ωB97M-V//ωB97X-D3(BJ) run on gaseous Mo(CO)5(NMe3), name: pentacarbonyl(trimethylamine)molybdenum finished: C 2p share of the extra electron's orbital in the fragmented anion = 45 %, Mo 4d share of the extra electron's orbital in the fragmented anion = 20 %, O 2p share of the extra electron's orbital in the fragmented anion = 18 %, share of the extra electron's orbital in the fragmented anion that lies outside the free atoms' occupied shells = 8 %, root-mean-square radius of the extra electron's orbital in the fragmented anion = 2.3 Å
HSE06 on r²SCAN geometries run on GaN(10-10) with one F on each top Ga and one H on each top N, recoil ejection of NH from the surface, NH recoiling as a unit along the outward normal, bound to the surface by 3 N–Ga bonds, its N initially 1.60 Å below the uppermost atom, 0.99 nm² supercell at 0 K (remark: not checked against measurements) finished: frozen-atom removal energy (to take neutral NH far away with every atom frozen) = 6.67 eV
HSE06 ΔSCF on r²SCAN+rVV10 geometries run on hydroxylated monoclinic ZrO₂ (-111) facet with 4.5 μ-OH groups per nm², surface O atom (bonded to 3 Zr, and to Cl of the adsorbate; 0.9 Å below the adsorbate-free surface's top heavy atom) beside intact adsorbed ClF3, adsorbate coverage of 0.75 per nm² (remark: its lab check passed, but had no case like this; at best metastable, as a reacted form is lower) finished: core-level O 1s binding energy (from the vacuum level of the adsorbate-free surface, calibrated to one measured line) = 535.25 eV, core-level O 1s binding-energy shift (relative to the substrate's own line) = 0.61 eV
r²SCAN+rVV10 run on α-cristobalite SiO₂(101) surface with 4.9 single silanol groups per nm², Cl atom (in ClGa; bonded to Ga; accepting an H bond from O) of the adsorbed product of the step O-GaCl2* + H → O-GaCl* + HCl (earlier: GaCl3 monomer binds at O-H and loses Cl as HCl), adsorbate coverage of 0.61 per nm² (remark: the product may have lower forms) finished: bond length Cl-Ga = 2.20 Å, hydrogen-bond length from H to its acceptor (accepted from O) = 2.19 Å, height above the adsorbate-free surface's top heavy atom = 1.9 Å
r²SCAN with HSE06 band edges run on Pb2ZrTiO6 (R3m), interstitial Au, in the growth that favours it most, with chemical potentials relative to the elements of 0 eV for Au (remark: a lower state may be missing; not checked against measurements) finished: formation energy with Fermi level at valence band top (charge +4) = -1.76 eV, formation energy with Fermi level at valence band top (charge +3) = -1.14 eV, formation energy with Fermi level at valence band top (charge +2) = 0.57 eV, formation energy with Fermi level at valence band top (charge +1) = 1.88 eV, formation energy with Fermi level at valence band top (charge 0) = 4.98 eV, formation energy with Fermi level at valence band top (charge -1) = 7.31 eV
HSE06 ΔSCF run on HfO2 on Si(001), Si atom (bonded to 1 P at 2.20 Å and 3 Si at 2.37 to 2.42 Å; bonded to the added P; 1.6 Å into the Si from the interface) at a Si dangling bond (backed by two Si and one O) with P in place of the Si (charge -2; 0.4 Å into the Si from the interface) in a stack (remark: atoms' shifts narrowly missed their lab check; one small model of the interface; includes a wider rearrangement of the stack; the frozen core made Si's shifts 12% too large in test molecules) finished: core-level Si 2p binding-energy shift (relative to the same atom without the defect) = -0.31 eV
harmonic transition-state theory on optB88-vdW//rev-vdW-DF2 run on reaction Ru(cod)(CO)3* → Ru(cyclo[CCH2CH2CHCHCH2CH2CH])(CO)3* + H* on Ru(0001) precovered with 7.5 CO per nm², 1.59 nm² cell, cod: 1,5-cyclooctadiene (remark: the same calculation in rev-vdW-DF2 missed its lab check on clean surfaces' barriers; a ligand is bound by another atom than usual; may be too fast, as any rise to the separated fragments isn't counted) finished: log10 of the forward rate constant in s⁻¹ (200 °C) = 6.6, log10 of the forward rate constant in s⁻¹ (300 °C) = 7.6, log10 of the forward rate constant in s⁻¹ (400 °C) = 8.4
PBE0-D3(BJ) on r²SCAN+rVV10 geometries run on vitreous Si₂N₂O, reaction Si-N + H2S → Si-SH + H-N of one molecule with one Si-N bond, one representative 1.73 Å bond, attacked Si coordinated by 1 O and 3 N, leaving N by 3 Si at 108° and 111° to that bond (remark: barely checked against measurements; a learned potential made the glass; probably about 0.2 eV too low, to judge by coupled cluster on molecules; the attacked bond doesn't fully break) finished: transition-state energy (relative to the free gas and the empty glass) = 4.37 eV, activation barrier (from the molecule's lowest state beside the bond) = 4.46 eV